Simulation summary

Formula, Case, Functional, Remark, Result
Si3H8 surface species on ScSi(010) with Sc and Si in the topmost layer (axis lengths c < a < b), -, optB88-vdW//rev-vdW-DF2, "the same calculation in rev-vdW-DF2 missed its lab check; some starts fell apart, so it may be short-lived", adsorption energy E_ads (negative = bound) -2.22 eV; ΔEf [SiH4(g)/H2(g) reference] -2.03 eV
"SiHMe3 adsorbed on hydroxylated hexagonal La2O3(0001), with 10.0 OH per nm²", "coverage 0.83 per nm², intact", HSE06-D3//r2SCAN+rVV10, "not checked against measurements; one of several forms of this termination; the surface is metastable, as it has a lower form", adsorption energy (negative if bound) -0.71 eV
Ir(acac)3 on the Al-covered Ir(111) surface (Al coverage 11.2 nm⁻²), "1.61 nm² cell, acac: acetylacetonate", RPBE//rev-vdW-DF2, the same calculation in rev-vdW-DF2 missed its lab check on clean surfaces; the search may have missed a lower arrangement of the layer, adsorption energy E_ads (negative = bound) 0.40 eV
Ga(iPr)3 adsorbed on α-cristobalite SiO2(101) with 4.9 single silanols per nm², "intact molecule, surface coverage 0.61 nm^-2", rev-vdW-DF2//r2SCAN+rVV10, the same calculation in r2SCAN+rVV10 missed its lab check, adsorption energy (negative if bound) -0.89 eV
hexafluoroacetylacetone (enol) adsorbed on bare Rh(111), "coverage 1.01 per nm², intact", rev-vdW-DF2, the same calculation in r2SCAN+rVV10 missed its lab check, adsorption energy (negative if bound) -1.89 eV
Hf(OiPr)4 adsorbed on amorphous Al2O3 with 7.2 OH per nm², "intact molecule, surface coverage 0.45 nm^-2", rev-vdW-DF2//r2SCAN+rVV10, "not checked against measurements; one small patch, and a learned potential made the glass; counts from the monomer, though the vapour can be largely dimers; the surface is metastable, as it has a lower form", adsorption energy (negative if bound) -2.28 eV
"HF on a clean germanium (100) surface, p(2×2) reconstruction with asymmetric (buckled) dimers", "intact molecule, surface coverage 0.78 nm^-2", RPBE-D3//r2SCAN+rVV10, the same calculation in r2SCAN+rVV10 missed its lab check, adsorption energy (negative if bound) -0.21 eV
CF on unpassivated NiAl(110), "intact molecule, surface coverage 1.08 nm^-2", RPBE, "the same calculation in r2SCAN+rVV10 missed its lab check; at best metastable, as a reacted form is lower in r2SCAN+rVV10", adsorption energy (negative if bound) -3.60 eV
CH3C(CH3)O/Mo(110) adsorption system, -, rev-vdW-DF2, this method missed its lab check, "adsorption energy E_ads (negative = bound) -1.91 eV; formation energy referenced to gas-phase CH4, H2O and H2 0.95 eV"
Hf(NMe2)4 adsorbed on β-Si3N4(0001) with 6.0 NH2 and 6.0 NH per nm², "intact molecule, surface coverage 0.67 nm^-2", RPA@PBEsol//r2SCAN+rVV10, not checked against measurements, adsorption energy (negative if bound) -0.60 eV
"Hf(NEtMe)4 adsorbed on Si(110), with one H on each top Si atom", "intact molecule, surface coverage 0.60 nm^-2", ωB97M-V//r2SCAN+rVV10, not checked against measurements, adsorption energy (negative if bound) -0.81 eV
dicobalt hexacarbonyl tert-butylacetylene adsorbed on amorphous HfO2 with 6.7 OH per nm², "coverage 0.42 per nm², intact", RPBE-D3//r2SCAN+rVV10, "not checked against measurements; one small patch, and a learned potential made the glass", adsorption energy (negative if bound) -1.08 eV
atomic Br adsorbed on Al-terminated γ-TiAl(110), -, optB88-vdW//rev-vdW-DF2, the same calculation in rev-vdW-DF2 missed its lab check, adsorption energy E_ads (negative = bound) -3.13 eV; ΔEf [HBr(g)/H2(g) reference] -1.51 eV
SiCl3CH3/Ni(111) adsorption system, -, optB88-vdW//rev-vdW-DF2, the same calculation in rev-vdW-DF2 missed its lab check, "adsorption energy E_ads (negative = bound) -0.61 eV; formation energy referenced to gas-phase CH4, SiH4, HCl and H2 -3.06 eV"
adsorbed CH3C(CH2)OH on Al/Rh-terminated RhAl(110), -, rev-vdW-DF2, this method missed its lab check, "adsorption energy E_ads (negative = bound) -1.10 eV; formation energy referenced to gas-phase CH4, H2O and H2 2.24 eV"
CH4 adsorbed on bare Ti(0001), "coverage 0.84 per nm², intact", r2SCAN+rVV10, this method missed its lab check; the slab's magnetism is unchecked; the slab's magnetism is probably much exaggerated, adsorption energy (negative if bound) -0.13 eV
"Hf(OEt)4 adsorbed on 4H-SiC(0001), with one OH on each top Si atom", "coverage 0.56 per nm², intact", RPBE-D3//r2SCAN+rVV10, "not checked against measurements; an idealized termination; counts from the monomer, though the vapour can be largely dimers; at best metastable, as a reacted form is lower in r2SCAN+rVV10", adsorption energy (negative if bound) -0.87 eV
Co(acac)2/Cu(111) (bare surface), "intact molecule, surface coverage 0.67 nm^-2", rev-vdW-DF2, the same calculation in r2SCAN+rVV10 missed its lab check, adsorption energy (negative if bound) -2.12 eV
"Al(CH3)3/θ-CuAl2(001) (Al termination, Cl precoverage 5.5 nm⁻²)", supercell area of 1.46 nm², r2SCAN+rVV10//rev-vdW-DF2, "the same calculation in rev-vdW-DF2 missed its lab check on clean surfaces; the surface itself rearranges; the layer rearranges into a higher form than its reference, and a lower one may exist", adsorption energy E_ads (negative = bound) -0.99 eV
"MeNH2 adsorbed on Ru(0001), with a full layer of H in fcc hollows", "intact molecule, surface coverage 0.99 nm^-2", vdW-DF2, not checked against measurements, adsorption energy (negative if bound) -0.38 eV
CH3I on Si-terminated Mo3Si(110), -, RPBE//rev-vdW-DF2, the same calculation in rev-vdW-DF2 missed its lab check, "adsorption energy E_ads (negative = bound) -0.14 eV; formation energy referenced to gas-phase CH4, HI and H2 0.59 eV"
CH3C(CH2)OH adsorbed on Al/Co-terminated CoAl(110), -, rev-vdW-DF2, this method missed its lab check, "adsorption energy E_ads (negative = bound) -1.57 eV; formation energy referenced to gas-phase CH4, H2O and H2 1.77 eV"
CHF3 adsorbed on a free monolayer of WSe2, "coverage 0.66 per nm², intact", HSE06-D3//r2SCAN+rVV10, not checked against measurements, adsorption energy (negative if bound) -0.21 eV
"hexafluoroacetylacetone (enol) adsorbed on TiN(111), with a full layer of O in the places of the next N, and H on one O in three", "coverage 1.08 per nm², intact", r2SCAN+rVV10, not checked against measurements; an idealized termination; a bond of the surface opens, adsorption energy (negative if bound) -1.33 eV